{"compound": "Hf₂TiC₃", "space_group": "I4/mmm", "system": "(110) surface plane, 11.3 Å thin film", "method": "PBEsol", "work function Φ [eV]": 4.28}
{"compound": "BaNiS₂", "space_group": "P4/nmm", "system": "(001) surface plane, 8.8 Å thin film", "method": "LDA", "work function Φ [eV]": 4.10}
{"compound": "Ta₂Si (ditantalum silicide)", "space_group": "I4/mcm", "system": "(101) surface plane, 3.9 Å thin film", "method": "PBEsol", "work function Φ [eV]": 4.20}
{"compound": "Sc₂SeTe₂", "space_group": "R3̄m", "system": "two-dimensional (2D) nanosheet, 2-layer-thick film", "method": "PBE+D2", "remark": "doubtful", "work function Φ [eV]": 5.06}
{"compound": "MoSi2-type Hf2Cu", "space_group": "I4/mmm", "system": "(001) surface, 22.3 Å film", "method": "PBE", "work function Φ [eV]": 3.91}
{"compound": "ordered Ta₀.₆Nb₀.₄C", "space_group": "Immm", "system": "(010) surface plane, 6.7 Å thin film", "method": "PBEsol", "work function Φ [eV]": 3.55}
{"compound": "Hf₂CN", "space_group": "Pmmn", "system": "(010) surface plane, 6.9 Å thin film", "method": "PBE", "work function Φ [eV]": 2.81}
{"compound": "VOClBr", "space_group": "Imm2", "system": "two-dimensional (2D) nanosheet, 1L", "method": "vdW-DF-C09", "remark": "doubtful", "work function Φ [eV]": 5.54}
{"compound": "VSi₂ (vanadium disilicide)", "space_group": "Fddd", "system": "(001) surface plane, 10.4 Å thin film", "measured": "VSi2 (P6222): work function = 3.2 eV (298 K)", "method": "LDA", "work function Φ [eV]": 4.42}
{"compound": "NbMoSe₄", "space_group": "Pmmn", "system": "two-dimensional (2D) nanosheet, 2-layer-thick film", "method": "PBE+D3(BJ)", "work function Φ [eV]": 5.51}
{"compound": "Cd₃In", "space_group": "R3̄m", "system": "(101̄0) surface plane, 4.8 Å thin film", "method": "PBEsol", "work function Φ [eV]": 3.80}
{"compound": "ordered W₀.₇₅Mo₀.₂₅Si₂", "space_group": "Immm", "system": "(010) surface plane, 7.9 Å thin film", "method": "PBE", "work function Φ [eV]": 4.47}
{"compound": "FeNiI₄", "system": "Te dopant on an I site (Te_I) (next to 3 Ni) in a sheet, 4.17% Te-doped", "method": "revPBE", "work function Φ [eV]": 4.71}
{"compound": "TaPbSe₂", "space_group": "P6̄m2", "system": "(112̄0) surface plane, 5.2 Å thin film", "method": "r2SCAN", "work function Φ [eV]": 4.52}
{"compound": "YInN₂", "space_group": "I4₁/amd", "system": "(001) surface plane, 4.6 Å thin film", "method": "PBEsol", "work function Φ [eV]": 3.80}
{"compound": "Ti₂CSi", "space_group": "Pmc2₁", "system": "(010) surface plane, 14.1 Å thin film", "method": "RPBE", "work function Φ [eV]": 4.13}
{"compound": "WMoTe2S2", "system": "sheet", "method": "PBE", "work function Φ [eV]": 4.84}
{"compound": "body-centered tetragonal indium", "system": "(001) surface plane, 13.6 Å thin film", "measured": "In (I4/mmm): work function = 4.09 eV (polycrystal, photoelectric effect)", "method": "LDA", "work function Φ [eV]": 4.25}
{"compound": "TiTaSi₄", "space_group": "Amm2", "system": "(010) surface plane, 5.3 Å thin film", "method": "PBEsol", "work function Φ [eV]": 4.68}
{"compound": "TaMoS4", "system": "sheet", "method": "LDA", "work function Φ [eV]": 6.18}
{"compound": "YMn₂GeC", "space_group": "Cmcm", "system": "(100) surface plane, 7.4 Å thin film", "method": "r2SCAN", "remark": "doubtful", "work function Φ [eV]": 3.85}
{"compound": "TaSnS₄", "space_group": "P2/m", "system": "two-dimensional (2D) nanosheet, 1L", "method": "LDA", "work function Φ [eV]": 5.76}
{"compound": "Si₂C (disilicon carbide)", "space_group": "Fd3̄m", "system": "(001) surface plane, 6.1 Å thin film", "method": "PBE", "work function Φ [eV]": 3.82}
{"compound": "PdNiGeSi", "system": "(100)-oriented slab, ~8 Å thick, indexed on the ordered crystal's axes, outermost Ge replaced by Pt", "method": "optB88-vdW", "work function Φ [eV]": 4.95}
{"compound": "NiPS₃ (nickel thiophosphate)", "system": "two-dimensional (2D) nanosheet", "method": "r2SCAN", "remark": "doubtful", "work function Φ [eV]": 5.20}
{"compound": "TaSnTe4", "space_group": "P2/m", "system": "sheet, 1 layer", "method": "rVV10", "work function Φ [eV]": 5.20}
{"compound": "TaN", "system": "(11-20) film, about 10 Å thick, with Nb for the outermost Ta", "method": "PBEsol", "work function Φ [eV]": 4.05}
{"compound": "hexagonal close-packed lutetium", "system": "(0001) surface plane, 16.1 Å thin film", "measured": "Lu (P63/mmc): work function = 3.15 eV", "method": "r²SCAN+SOC", "work function Φ [eV]": 3.48}
{"compound": "4H-elemental silver", "system": "(0001) surface plane, 11.7 Å thin film", "measured": "Ag (Fm-3m): work function = 4.7 eV (mean of literature values)", "method": "PBEsol", "remark": "doubtful: the k-mesh, or the interpolation on it, may be too coarse", "work function Φ [eV]": 4.57}
{"compound": "TiPtNiAl₃", "space_group": "Amm2", "system": "(010) surface plane, 3.9 Å thin film", "method": "r2SCAN", "work function Φ [eV]": 4.28}
{"compound": "VSnSe2S2", "system": "sheet", "method": "PBE", "work function Φ [eV]": 5.55}
{"compound": "PtNiSi₂", "space_group": "Pmc2₁", "system": "(010) surface plane, 17.6 Å thin film", "method": "PBE", "work function Φ [eV]": 4.70}